- tetragonal F13 Fe4 (space group P-4m2): r2SCAN+U V/N 16.4 Å³ per atom
- monoclinic K1 O2 Pt1 (space group P2/m): r2SCAN+rVV10 V/N 14.1 Å³ per atom